Calculated properties

According to PET-MAD-S 1.6 (machine-learned potential), Ga6P3As2Sb (P-4m2) has a bulk modulus of 67 GPa. At the EAM (force field) level, Al2AgCu5 (P4/mmm) shows a volume of 14 Å³ per atom.